r2SCAN meta-GGA gives the (010) UNaO₃ surface (Pnma) (remark: may be polar) a surface formation energy of 1.03 J m-2.

a photovoltaic cell's simulation (drift-diffusion, with HSE06's gap and AMSET on r2SCAN's bands) gives BaMg2P2 (P-3m1) a η_PV (638 nm laser illumination) of 0.00 %.